Computed values

Experiment gives SrTiO3 (phase not stated) an electron mass of 4.9 m_e (5.3e+20 carriers per cm³, 4.2 K, density-of-states, all ellipsoids, n-type hydrogen-reduced, magnetic susceptibility). r2SCAN meta-GGA gives SrTiO3 (space group P21/m, monoclinic) an electron effective mass along b of 4.4 m₀, a m_e* at 10° from a of 7.6 m₀ and an electron mass 10° off the ab-plane normal of 18 m₀. r2SCAN+U+rVV10 gives CsSnVBr6 (space group P312, trigonal) a conduction-band effective mass parallel to the ab plane of 26 m₀. r2SCAN+rVV10 gives Ca4SbAsBr2 (space group P2/m, monoclinic) an electron effective mass along b of 0.39 m₀, a m_e* at 4° from [101] of 0.47 m₀ and a m_e* at 6° from [10−1] of 0.56 m₀. r2SCAN+rVV10 gives KTlZrS3 (space group P21/m, monoclinic) an electron effective mass along b of 0.45 m₀, a m_e* along c of 3.3 m₀ and a conduction-band effective mass along the bc-plane normal of 6.5 m₀. r2SCAN+rVV10 predicts that GaSeCl (space group Pnnm) has a m_e* along c of 0.20 m₀, an a-axis electron effective mass of 0.40 m₀ and an electron effective mass along b of 0.54 m₀. r2SCAN meta-GGA gives Na2TlPuO6 (space group P21/c, monoclinic) a m_e* at 6° from a of 2.1 m₀, an electron effective mass along b of 2.1 m₀ and an electron mass 6° off the ab-plane normal of 4.5 m₀. r2SCAN+rVV10 gives Cs3Hg2CdCl9 (space group P-3m1, trigonal) a conduction-band effective mass parallel to the ab plane of 0.20 m₀ and a m_e* along c of 0.21 m₀. r2SCAN+rVV10 gives Sr3P2 (space group P-3m1, trigonal) a conduction-band effective mass parallel to the ab plane of 0.53 m₀ and a m_e* along c of 0.47 m₀. r2SCAN meta-GGA gives CaCuP4O12 (space group C2/c, monoclinic) a m_e* along c of 19 m₀ and an electron effective mass along b of 32 m₀. r2SCAN+U predicts that Nd3FeO6 (space group Cmc21, orthorhombic) has a m_e* along c of 4.8 m₀, an a-axis electron effective mass of 7.7 m₀ and an electron effective mass along b of 8.1 m₀. r2SCAN+U+rVV10 predicts that CrPaCl6 (space group C2/m, monoclinic) has a m_e* at 2° from [101] of 1.1 m₀ and an electron effective mass along b of 22 m₀. r2SCAN meta-GGA gives Ag2PdF4 (space group P21/c) a m_e* at 10° from [101] of 0.99 m₀, an electron effective mass along b of 1.7 m₀ and a m_e* at 15° from [10−1] of 9.4 m₀.